We ran scalar-relativistic ωB97M-V on a free pair of neutral niobium and cadmium atoms (collision treated classically, repulsive wall only, lowest state found, as a function of relative translational energy) (remark: not checked against measurements) and found that its MTCS at 100 eV is 5.07 Å², its MTCS at 300 eV is 3.19 Å², its MTCS at 1000 eV is 1.82 Å² and its MTCS at 3000 eV is 0.982 Å².
We ran scalar-relativistic PBE0 on a free pair of neutral arsenic and lead atoms (collision treated classically, repulsive wall only, lowest state found, as a function of relative translational energy) (remark: not checked against measurements) and found that its MTCS at 100 eV is 5.02 Å², its MTCS at 300 eV is 3.27 Å², its MTCS at 1000 eV is 1.88 Å² and its MTCS at 3000 eV is 1.03 Å².
When a free pair of neutral oxygen and iridium atoms (collision treated classically, repulsive wall only, lowest state found, as a function of relative translational energy) is calculated with scalar-relativistic PBE0 (remark: not checked against measurements), the MTCS at 100 eV is 2.75 Å², the MTCS at 300 eV is 1.75 Å², the MTCS at 1000 eV is 0.942 Å² and the MTCS at 3000 eV is 0.460 Å².
We ran scalar-relativistic PBE0 on a free pair of neutral ruthenium and platinum atoms (collision treated classically, repulsive wall only, lowest state found, as a function of relative translational energy) (remark: not checked against measurements) and found that its MTCS at 100 eV is 4.96 Å², its MTCS at 300 eV is 3.36 Å², its MTCS at 1000 eV is 2.02 Å² and its MTCS at 3000 eV is 1.14 Å².
We ran scalar-relativistic CCSD(T) on an isolated pair of neutral Sc and Ru atoms (lowest electronic state found, classical scattering by the repulsive part of the potential, by centre-of-mass energy) (remark: not checked against measurements; less sure, as one determinant describes the pair poorly) and found that its MTCS at 100 eV is 3.64 Å², its MTCS at 300 eV is 2.37 Å², its MTCS at 1000 eV is 1.33 Å² and its MTCS at 3000 eV is 0.671 Å².
When an isolated pair of neutral Nb and Tc atoms (lowest electronic state found, classical scattering by the repulsive part of the potential, by centre-of-mass energy) is calculated with scalar-relativistic LDA (remark: not checked against measurements), the MTCS at 100 eV is 4.26 Å², the MTCS at 300 eV is 2.93 Å², the MTCS at 1000 eV is 1.73 Å² and the MTCS at 3000 eV is 0.914 Å².
We ran scalar-relativistic LDA on a free pair of neutral sodium and selenium atoms (collision treated classically, repulsive wall only, lowest state found, as a function of relative translational energy) (remark: not checked against measurements) and found that its MTCS at 100 eV is 2.92 Å², its MTCS at 300 eV is 1.73 Å², its MTCS at 1000 eV is 0.854 Å² and its MTCS at 3000 eV is 0.388 Å².
We ran scalar-relativistic MP2 on a free pair of neutral niobium and molybdenum atoms (collision treated classically, repulsive wall only, lowest state found, as a function of relative translational energy) (remark: not checked against measurements; less sure, as one determinant describes the pair poorly; far from CCSD(T), as second order isn't enough) and found that its MTCS at 100 eV is 4.34 Å², its MTCS at 300 eV is 2.97 Å², its MTCS at 1000 eV is 1.73 Å² and its MTCS at 3000 eV is 0.905 Å².
When a free pair of neutral potassium and lead atoms (collision treated classically, repulsive wall only, lowest state found, as a function of relative translational energy) is calculated with scalar-relativistic Hartree-Fock (remark: not checked against measurements), the MTCS at 100 eV is 5.16 Å², the MTCS at 300 eV is 3.04 Å², the MTCS at 1000 eV is 1.60 Å² and the MTCS at 3000 eV is 0.825 Å².
We ran scalar-relativistic ωB97M-V on a free pair of neutral silver and indium atoms (collision treated classically, repulsive wall only, lowest state found, as a function of relative translational energy) (remark: not checked against measurements) and found that its MTCS at 100 eV is 5.41 Å², its MTCS at 300 eV is 3.49 Å², its MTCS at 1000 eV is 1.94 Å² and its MTCS at 3000 eV is 1.06 Å².
When a free pair of neutral nickel and lanthanum atoms (collision treated classically, repulsive wall only, lowest state found, as a function of relative translational energy) is calculated with scalar-relativistic CCSD(T) (remark: not checked against measurements; less sure, as one determinant describes the pair poorly), the MTCS at 100 eV is 4.09 Å², the MTCS at 300 eV is 2.70 Å², the MTCS at 1000 eV is 1.56 Å² and the MTCS at 3000 eV is 0.831 Å².
We ran scalar-relativistic LDA on a free pair of neutral oxygen and rhodium atoms (collision treated classically, repulsive wall only, lowest state found, as a function of relative translational energy) (remark: not checked against measurements) and found that its MTCS at 100 eV is 2.47 Å², its MTCS at 300 eV is 1.55 Å², its MTCS at 1000 eV is 0.813 Å² and its MTCS at 3000 eV is 0.372 Å².
We ran scalar-relativistic LDA on a free pair of neutral bromine and krypton atoms (collision treated classically, repulsive wall only, lowest state found, as a function of relative translational energy) (remark: not checked against measurements) and found that its MTCS at 100 eV is 4.68 Å², its MTCS at 300 eV is 2.81 Å², its MTCS at 1000 eV is 1.47 Å² and its MTCS at 3000 eV is 0.773 Å².
When a free pair of neutral barium and mercury atoms (collision treated classically, repulsive wall only, lowest state found, as a function of relative translational energy) is calculated with scalar-relativistic Hartree-Fock (remark: not checked against measurements), the MTCS at 100 eV is 6.18 Å², the MTCS at 300 eV is 4.01 Å², the MTCS at 1000 eV is 2.35 Å² and the MTCS at 3000 eV is 1.31 Å².
When a free pair of neutral iodine and gold atoms (collision treated classically, repulsive wall only, lowest state found, as a function of relative translational energy) is calculated with scalar-relativistic MP2 (remark: not checked against measurements), the MTCS at 100 eV is 5.79 Å², the MTCS at 300 eV is 3.90 Å², the MTCS at 1000 eV is 2.29 Å² and the MTCS at 3000 eV is 1.28 Å².
When a free pair of neutral rubidium and technetium atoms (collision treated classically, repulsive wall only, lowest state found, as a function of relative translational energy) is calculated with scalar-relativistic r2SCAN (remark: not checked against measurements), the MTCS at 100 eV is 4.77 Å², the MTCS at 300 eV is 3.04 Å², the MTCS at 1000 eV is 1.66 Å² and the MTCS at 3000 eV is 0.862 Å².